Computed values

[r2SCAN] Fe5Zn (space group P4/mmm): total magnetic moment per atom = 2.14 μB/atom
[PBEsol] monoclinic Ir6Mn3CrNb2 (space group C2/m, No. 12) (remark: doubtful): total magnetic moment per atom = 0.34 μB/atom
[LDA] rhombohedral VSeS (space group R-3m, No. 166), keeping the TaSeS lattice: total magnetic moment per atom = 0.30 μB/atom
[PBEsol] orthorhombic Ni3Pt5 (space group Cmmm, No. 65), ↑↓↑↓ spin stacking of (100) planes: total magnetic moment per atom = 0.00 μB/atom
[HSE06] hexagonal plutonium trifluoride (space group P63/mmc, No. 194): total magnetic moment per atom = 1.25 μB/atom
[MS-B86bl] EuPd2Si2 (space group P4/nmm): total magnetic moment per atom = 1.37 μB/atom
[PBEsol] NaVS2 (space group R3m) (remark: not the ground state): total magnetic moment per atom = 0.50 μB/atom
[LDA+U] rhombohedral CrLa2MgO6 (space group R-3, No. 148): total magnetic moment per atom = 0.20 μB/atom
[r2SCAN] rhombohedral AlCu5Co2 (space group R-3m, No. 166), +1.5% uniaxial deformation along [0001], cell otherwise fixed: total magnetic moment per atom = 0.46 μB/atom
[PBEsol] tetragonal In2MoNaF6 (space group P4/mmm, No. 123), P4/mmm ordering, 33% unlike pairs: total magnetic moment per atom = 0.30 μB/atom
[r2SCAN] tetragonal Pt3ReDy2Si4 (space group P-4m2, No. 115): total magnetic moment per atom = 0.97 μB/atom
[PBEsol] orthorhombic NiMnSrGe2 (space group F222, No. 22), F222-type ordering (remark: doubtful): total magnetic moment per atom = 0.17 μB/atom